compound & symmetry & case & theory & remark & result \\
\hline
tetragonal rutile tin dioxide & - & Al on the Sn site complexed with Al on the Sn site, charge -1, spin 1/2, about Cs symmetry, nucleus: O with 1 Al at 1.97 Å and 2 Sn at 2.07 to 2.08 Å, 2.79 Å from the atom with the most spin, mean of 2 alike & r²SCAN on HSE06 geometries & in a test radical the isotropic part was over 25% off the all-electron value & isotropic hyperfine parameter a for ¹⁷O -5.84 MHz; axial component of the ¹⁷O hyperfine tensor, (A∥ − A$_{iso}$)/2 -6.17 MHz \\
amorphous Ga-Zn oxide (Ga:Zn = 2:1) & - & Ga atom (neighbours O at 1.83, 1.90, 1.93 and 2.01 Å; nearest metal Ga at 2.88 Å; 1.76 Å from the defect) at an O vacancy (charge +1; the missing O was bonded to 2 Ga and 1 Zn; nearest metals Ga at 1.7 Å, Ga at 1.8 Å, Zn at 2.1 Å, Zn at 3.1 Å and Ga at 3.3 Å) & HSE06 on r²SCAN geometries & not checked against measurements; a learned potential made the glass; this method's Ga and In couplings were 30 to 70% too small in two measured radicals; the isotropic part lacks core polarization; this form is never the stable one in HSE06 & isotropic hyperfine parameter for ⁶⁹Ga 490 MHz; ⁶⁹Ga principal HFCC (smallest in magnitude) 462 MHz; principal ⁶⁹Ga HFCC (middle in magnitude) 464 MHz; principal value of A(⁶⁹Ga) with the largest magnitude 545 MHz \\
Se-doped 2H-MoTe$_{2}$ (P63/mmc) with 2.08% of Te sites substituted (5.4×10²⁰ cm⁻³) & - & layered bulk, neutral dopants in a periodic supercell, undoped r2SCAN+rVV10 lattice parameters, without SOC & LAK on r²SCAN+rVV10 geometries & not checked against measurements & electron–dopant scattering potential (rms matrix element × cell volume) for states 0.59 Å⁻¹ apart and 0.02 eV from the band edge 6 eV Å³ \\
a-InGaZnO (In:Ga:Zn = 2:1:1) & - & Ga atom (neighbours O at 1.82, 1.84 and 1.90 Å; H at 1.60 Å; nearest metal Ga at 3.06 Å; 1.6 Å from the defect) at an O vacancy holding one H (charge -1; as H on metal; the missing O was bonded to 2 In and 1 Ga; nearest metals In at 2.0 Å, In at 2.1 Å, Ga at 2.1 Å, Zn at 2.7 Å and Zn at 3.2 Å) & r²SCAN ΔSCF & not checked against measurements; a learned potential made the glass; it may ionize in a larger cell; metals trap two of the electrons, and in HSE06 such forms are almost never as stable as charge +1; without the cell's charged background, about 0.2 eV higher per unit of positive charge & Ga 2p BE shift vs. mean Ga BE of the defect-free film -0.26 eV \\
gaseous WCl2(OH) & - & name: dichloro(hydroxo)tungsten & G0W0@ωB97X-D3(BJ)//ωB97X-D3(BJ) & not checked against measurements & vertical ionization energy from occupied level 13 (counted from the HOMO, degenerate levels as one) 14.2 eV; vertical ionization energy from occupied level 14 (counted from the HOMO, degenerate levels as one) 17.8 eV; vertical ionization energy from occupied level 15 (counted from the HOMO, degenerate levels as one) 24.7 eV; vertical ionization energy from occupied level 16 (counted from the HOMO, degenerate levels as one) 31.4 eV \\
amorphous indium-gallium oxide (2:1 In:Ga) & - & O atom (bonded to 2 In and 1 Ga; 3.81 Å from the defect) at interstitial H (charge -1; as a hydroxyl; nearest metals Ga at 2.4 Å, In at 2.5 Å, In at 2.6 Å, In at 2.6 Å and In at 2.9 Å) & LAK on r²SCAN geometries & such values missed their lab check; a learned potential made the glass; it may ionize in a larger cell; metals trap two of the electrons, and in HSE06 such forms are almost never as stable as charge +1 & oxygen-17 quadrupolar coupling C_Q 4.44 MHz \\
amorphous Ga-Zn oxide (Ga:Zn = 1:2) & - & O atom (bonded to 3 Ga and 1 Zn at 1.87 to 2.23 Å), defect-free, quenched sample 6 & HSE06 on r²SCAN geometries & such values missed their lab check; a learned potential made the glass & oxygen-17 quadrupolar coupling C_Q 3.72 MHz \\
Q³ α-cristobalite SiO$_{2}$(101) surface (4.9 SiOH nm⁻²) & - & gain peak (mostly the symmetric C-H stretch of CH2 bonded to C and Mo) in the infrared difference spectrum (after less before, reacting groups only, field normal to the surface, 20 cm-1 line width) of the step O-MoCl4* + BEt3 → O-MoEtCl3* + BEt2Cl (earlier: MoCl5 binds at O-H and loses Cl as HCl), lateral cell size 1.6 nm² & r²SCAN+rVV10 & such values missed their lab check in r2SCAN+rVV10; the product may have lower forms & harmonic normal-mode frequency 3083 1/cm \\
V$_{2}$AlC (vanadium aluminum carbide) & No. 194 & Mn on the Al site & r²SCAN & not checked against measurements & dissolution energy of Mn with elemental bulk Mn and Al as reference states 0.79 eV \\
H$_{2}$/RuAl(110) with mixed Al/Ru termination & - & - & optB88-vdW//rev-vdW-DF2 & the same calculation in rev-vdW-DF2 missed its lab check & E$_{ad}$ (negative = bound) -0.69 eV \\
V_O defect in amorphous Sn-Zn oxide, Sn/Zn = 1/2 & - & average over 6 sites, each O site surrounded by 2 Sn + 1 Zn & HSE06 & a learned potential made the glass; not checked against measurements; the RPA puts such levels lower in energy; some of its traps are shallow in r2SCAN, and may ionise in a larger cell & +2/0 thermodynamic charge-state transition level below the conduction band minimum, one site for both charges 0.35 eV \\
Al$_{8}$SbAs$_{7}$ & No. 216 & W on the Al site, ordered alloy, 16e site, 3 As + 1 Sb neighbours at a mean 2.49 Å & HSE06 & - & PL FWHM (300 K, hole capture, initial charge 0) 0.25 eV \\
monoclinic HfO2(010) between W(110) electrodes with 5.6 more O per nm² & - & C on O's site (1.5 Å outside the electrode's outer plane; nearest its centre are C at 0.0 Å, W at 2.0 Å and W at 2.1 Å) in a stack & PBEsol on r²SCAN geometries & atoms' shifts narrowly missed their lab check; one small model of the interface & average initial-state O 1s BE shift due to the defect for the 2 atoms in the lower-valued of 2 groups 2.9 Å from its center 0.06 eV; defect-induced O 1s core-level binding energy shift (initial-state approximation, single atom at 2.9 Å from the defect centre, higher-valued of 2 groups there) 0.18 eV; average initial-state O 1s BE shift due to the defect for the 2 atoms in the lower-valued of 2 groups 3.0 Å from its center -0.17 eV; defect-induced O 1s core-level binding energy shift (initial-state approximation, single atom at 3.0 Å from the defect centre, higher-valued of 2 groups there) -0.09 eV; change in initial-state W 4f binding energy caused by the defect at one atom 3.4 Å from its centre 0.06 eV; change in initial-state W 4f binding energy caused by the defect at one atom 3.5 Å from its centre 0.05 eV \\
Ni$_{2}$Si (dinickel silicide) & No. 62 & Mg interstitial defect & PBEsol on r²SCAN geometries & not checked against measurements; the whole cell distorts, so it may depend on the cell's size; it pushes an atom of Ni off its site & dissolution energy of Mg, referenced to bulk Mg 4.09 eV \\
Pb$_{2}$ZrTiO$_{6}$ (PZT 50/50) & No. 160 & Nb on the Pb site, Wyckoff 3a site, 9-fold coordinated by O, mean neighbour distance 2.77 Å & r²SCAN with HSE06 band edges & less sure for a partly filled d or f shell; a charge may not be stable; the host's gap is unsure & acceptor ionization energy (0/−1) 3.31 eV; transition level ε(0/−1) measured down from the CBM 0.57 eV \\
ZnTe (F-43m) with P on 1.56% of the Te sites (2.8×10²⁰ cm⁻³) & - & periodic array of neutral dopants, at the undoped r2SCAN+rVV10 lattice, no spin-orbit coupling & TASK on r²SCAN geometries & not checked against measurements & valence band maximum relative to the Fermi level in the undoped crystal with the same hole density and a uniform neutralising background 0.104 eV \\
ceria (CeO2) & Fm-3m & Cr on Ce's site & r²SCAN with HSE06 band edges & a charge may not be stable; less sure for a partly filled d or f shell; a lower state may be missing; r2SCAN misplaces the host's 4f levels; the carriers may be the host's own; the host's gap may be too narrow; this method missed its lab check & transition level ε(0/−2) measured from the VBM 3.42 eV; transition level ε(0/−2) measured down from the CBM 0.21 eV \\
threefold-coordinated Si atom with one dangling bond and three C neighbours, near the interface between SiO$_{2}$ and the polar (0001) and (000-1) faces of 4H-SiC (model no. 3) & - & 0.6 Å into the 4H-SiC from interface 1, the Si face, (0001), of 4H-SiC against SiO2, total charge 0, reaction: Si• + H2O → Si-OH + H & LC-ωPBE & one path at one site in one model; the released atom ends up bonded, not free; the top is that of the reactants' approach, before the bond breaks; not checked against measurements & forward activation energy 0.31 eV; E$_{TS}$ − E$_{FS}$ 3.00 eV \\
4-atom Mg cluster on clean Ge(100), p(2×2) asymmetric-dimer reconstruction & - & most stable configuration found, no reaction with the surface & HSE06+D3(BJ)//r²SCAN+rVV10 & the same calculation in r2SCAN+rVV10 missed its lab check; an atom lies within the surface; the flat form isn't level & E$_{b}$/n relative to isolated adatoms (positive = attractive) 0.20 eV; binding energy per atom relative to free atoms (positive = bound) 1.96 eV; reaction energy for dissociation into adsorbed fragments of 2 and 2 atoms 0.39 eV \\
Fe(OAc)$_{3}$⁺ → Fe(OAc)$_{2}$⁺ + OAc (gas phase) & - & - & ωB97M-V//ωB97X-D3(BJ) & not checked against measurements & fragmentation energy at 0 K 1.76 eV \\
beta-Si3N4 & P63/m & B on Si's site next to Mg on Si's site, charge 0, spin 1/2, about C1 symmetry & DD-PBE0 on HSE06 geometries & - & integrated spin density summed over all B sites 0.00 electrons; integrated spin density summed over all Mg sites 0.00 electrons; integrated spin density summed over all N sites 0.95 electrons; integrated spin density summed over all Si sites 0.05 electrons \\
otherwise H-covered diamond(111) & - & reaction H2O(g) → OH* + H* (dissociative adsorption) at two neighbouring top atoms (bare C and bare C), 0.88 nm² cell & HSE06-D3(BJ)//r²SCAN+rVV10 & r2SCAN+rVV10 missed its lab check on barriers; a spin crossing wasn't calculated; a structure isn't fully relaxed & forward reaction barrier from the adsorbed state 0.72 eV \\
gas-phase ligand exchange NbH3Cp2 + Al(CH3)3 → NbH3(CH3)Cp + Al(CH3)2Cp & - & - & ωB97X-D3(BJ) & - & entropy change at 298 K and 1 bar from the separated reactants to the singlet activated complex of step 1 of 2 -192.6 J/(mol K); change in zero-point energy from the free reactants to the transition state of step 1 of 2 on the singlet surface 8.4 kJ mol⁻¹ \\
amorphous Ga-Zn oxide (Ga:Zn = 1:1) & - & O atom (bonded to 1 Ga and 2 Zn at 1.82 to 1.92 Å), defect-free, quenched sample 4 & HSE06 on r²SCAN geometries & such values missed their lab check; a learned potential made the glass & oxygen-17 quadrupolar coupling C_Q 5.12 MHz \\